First-principles data

| crystal | space group | system | functional | remark | result |
|---|---|---|---|---|---|
| Na₂CN₂ | No. 12 | - | evGW0 | - | calculated electronic band gap 6.5 eV |
| BeSr₂P₂ | No. 36 | - | r2SCAN | - | net magnetization 0.0 μB/atom |
| IrO₂(101) | No. 136 | - | r2SCAN | - | work function φ 5.3 eV |
| LaKSiSe₄ | No. 4 | - | r2SCAN | - | mass per unit volume 4.16 g/cm^3; formation energy with respect to competing phases -45 meV atom⁻¹; E_coh 4.30 eV atom⁻¹ |
| α-NdB₃O₆ | - | - | G₀W₀@r2SCAN | 4f levels left out | calculated QP gap at the G0W0 level 8.82 eV |
| NiZnGe₂O₆(010) | No. 15 | slab: large | the study of adsorption in HSE06+D4 (starting from r2SCAN's structures) | - | E_ads(O) from HSE06+D4 4.21 eV |
| AuAgO₂ | No. 14 | - | HSE06 | - | V/N 15 A^3/atom |
| Bi₂Sb₂Te₂S | No. 166 | - | r2SCAN+D4 | - | heat of formation -0.1 eV atom⁻¹ |
| RhLuGe | No. 62 | - | r2SCAN | - | shear modulus 65 GPa; E-modulus 169 GPa |
| Ti₃SbN | No. 63 | - | r2SCAN | - | mass per unit volume 6.25 g/cm^3; formation energy with respect to competing phases 13 meV atom⁻¹; E_coh 5.39 eV atom⁻¹; electronic DOS g(E_F) 0.76 per eV per atom |
| Cd₂PdLa | No. 63 | - | r2SCAN | - | E_form of the lowest-energy stoichiometric antisite pair 1.00 eV |
| MgF₂(111) | No. 60 | - | r2SCAN | - | γ_surf 0.8 J/m2 |
| ThSiO4 | P21/c | (010) surface | r2SCAN | - | γ_surf 0.9 J/m2 |
| Zr₅Se₄ | No. 87 | - | r2SCAN | - | bulk modulus B_0 84 GPa |
| Mn5O8 | C2/m | - | r2SCANh | - | net magnetization 0.0 μB/atom |
| CuAg₂SbS₄ | No. 82 | - | HSE06 | - | calculated electronic band gap 0.9 eV |
| InLa₁₅Si₂₄O₇₂ | No. 1 | - | r2SCAN | - | heat of formation -3.3 eV atom⁻¹ |
| CuZn2AlS4 | I-4 | - | the study of doping limits (r2SCAN, against HSE06's band edges) | - | p-type Fermi-level pinning energy above the valence-band maximum 0.43 eV; n-type dopability limit below the conduction-band minimum (CBM) 1.10 eV; lesser of the p-type doping limit above E_V and the n-type doping limit below E_C 0.43 eV |
| ordered Rb₀.₅Na₂.₅As | No. 156 | - | r2SCAN+rVV10 | - | bulk modulus B_0 18 GPa |
| TiPrKO₄ | No. 113 | - | r2SCAN | - | mass per unit volume 4.94 g/cm^3; formation energy with respect to competing phases -31 meV atom⁻¹ |
| Ir2Ga5 | C2/c | - | r2SCAN | - | net magnetization 0.0 μB/atom |
| Cr₄GaSe₈ | No. 216 | - | r2SCAN | - | maximum atomic magnetic moment μ_max 2.85 Bohr magnetons; magnetization 0.45 T; unsigned degree of spin polarisation at E_F 100 %; energy advantage of parallel spin alignment over the best alternative arrangement 15 meV per magnetic atom |
| PtBaGe₃(100) | No. 107 | - | RPBE | on (100), C next to Ge, O to Ba and Ge | activation barrier E_a for CO₂(ads) dissociation calculated with the RPBE functional 1.11 eV; E_a(CO₂(g) dissociative adsorption, RPBE) 0.662 eV; transition-state energy E_TS for dissociative adsorption of CO₂ with the RPBE functional 0.66 eV |
| Nb₃Ba₅O₁₂F(0001) | No. 176 | - | band alignment in G0W0 (on r2SCAN's bands) | - | ionisation energy of the most stable surface (G₀W₀) 7.27 eV; one-shot GW electron affinity at the most stable facet 0.51 eV |